Q: What does PBE give for Au1 Cu1 Pb4 Sn4 (space group C2, monoclinic) (+1% biaxial strain in the (001) plane)?
A: The longest Sn–neighbour distance in the first coordination sphere is 3.505 Å and the out-of-plane strain normal to (001) is -0.927 %.